Computed values

crystal, system, functional, isotropic ¹⁷O hyperfine coupling a [MHz], axial ¹⁷O hyperfine coupling b (A∥ = a + 2b) [MHz], quadrupole coupling eQVzz/h of ¹⁷O [MHz], net spin on the atom (in its Voronoi cell) [electrons]
ZnO, "point defect Pt_Zn, charge +1, spin 1/2, about Cs symmetry, nucleus: O with 3 Zn at 1.96 to 1.98 Å and 1 Pt at 2.21 Å, 2.21 Å from the atom with the most spin", DD-PBE0 on HSE06 geometries, -109, -38.6, -3.83, 0.234